First-principles data

According to DFT-r2SCAN, the (311) facet of spinel zinc indate (space group Fd-3m) (remark: may be polar) has a surface energy of 1.34 J/m2.

At the DFT-r2SCAN level, the (001) facet of tetragonal PrPd5Al2 intermetallic (space group I4/mmm) shows an adsorption energy of C by r2SCAN of 3.014 eV, an adsorption energy of CH3 by r2SCAN of 0.04 eV and an adsorption energy of C less that of CH3 by r2SCAN of 2.98 eV.

According to DFT-HSE06, PbZn11Mo12O48 (space group C2) has a formation energy of -1.77 eV/atom.

According to DFT-r2SCAN, tetragonal Zr4TiSiSb2 (space group I4/mcm) has a formation energy of -0.86 eV/atom.

According to r²SCAN+rVV10, triclinic Pt4Te3I4 (space group P-1) has a net magnetic moment of 0.00 μB/atom.

According to DFT-HSE06, trigonal Pb2Bi2Po2S3 (space group P-3m1) has a calculated band gap of 0.62 eV.

According to DFT-r2SCAN, trigonal chromium rhenium oxide (CrRe2O8) (space group P-3m1) has a formation energy of -1.81 eV/atom.

According to DFT-r2SCAN, Cd2V2O7 (space group C2/m) has a net magnetic moment of 0.00 μB/atom.

At the r²SCAN+rVV10 level, tetragonal Ce2ZnBi4 intermetallic (space group P-4m2) shows a formation energy of -0.68 eV/atom.

According to DFT-r2SCAN, the (100) facet of monoclinic hafnium zirconium oxide (Hf2Zr2O) (space group C2/m) (slab: large) has an adsorption energy of H by r2SCAN of -1.18 eV, an adsorption energy of S by r2SCAN of -3.49 eV and an adsorption energy of H less that of S by r2SCAN of 2.31 eV.

According to DFT-r2SCAN, the (001) facet of tetragonal Fe3Zn4 intermetallic (space group I4/mmm) (slab: large) has an adsorption energy of F by r2SCAN of -0.925 eV.

According to RPBE, the (0001) facet of rhombohedral scandium zirconium carbide (Sc2ZrC2) (space group R-3m) has an adsorption energy of H by RPBE of -0.93 eV.

At the r²SCAN+rVV10 level, rhombohedral calcium lead selenide (CaPbSe2) (space group R-3m) shows a formation energy of -1.48 eV/atom.

At the DFT-r2SCAN level, orthorhombic Cu2SnTeS2 (space group Imm2) shows a volume of 22.6 Å³/atom.

At the DFT-r2SCAN level, V40C17 (space group P-1) (no spin) shows a volume of 10.5 Å³/atom.

According to DFT-r2SCAN, tetragonal CaMg6Zn2 intermetallic (space group P4/mmm) has a net magnetic moment of 0.00 μB/atom.